First-principles data

K2BiSbO6 (R3) (-1.5% biaxial strain in the (10-10) plane) was studied in PBE, where its atomic volume equals 16.7 Å³ per atom.

ScGa3O6 (Cm) was studied in TPSS, where its calculated VBM–CBM gap equals 2.91 eV.